Calculated properties

| compound | space group | functional | remark | mean electron effective mass [m_e] |
|---|---|---|---|---|
| SnAsBr | P3m1, #156 | TPSS | - | 0.37 |
| Sr2HfTiO6 | I4/m, #87 | PW91 | doubtful | 0.77 |